Calculated properties

tetragonal ordered SrZr0.5Ti0.5O3 (space group P4/mbm); r²SCAN (remark: doubtful: it includes the strain energy of another functional's geometry); energy relative to the ordered I4/m structure: 3.333 meV/atom